## 4H-ZnS in P63mc, -1.5% biaxial strain in the (0001) plane
DFT (r2SCAN) results
directionally averaged hole effective mass (harmonic mean): 0.477 m0
strain energy: 4.590 meV atom⁻¹
average of the two in-plane principal stresses (tension taken as positive): -2.475 GPa
expt.: unstrained ZnS (phase not stated): hole mass = 0.59 m_e

## Si₂As₃PO₁₄ in No. 1, under biaxial strain of +2% in the (001) plane
DFT-PBEsol results
directionally averaged hole effective mass (harmonic mean): 2.336 m0
strain energy: 7.089 meV atom⁻¹
average of the two in-plane principal stresses (tension taken as positive): 5.698 GPa

## scheelite lanthanum orthoniobate, under biaxial strain of +1% in the (001) plane
DFT-PBEsol results
remark: doubtful
directionally averaged hole effective mass (harmonic mean): 2.304 m0

## Ag₂PbGeTe₄ in No. 40
TPSS results
remark: doubtful
directionally averaged hole effective mass (harmonic mean): 0.197 m0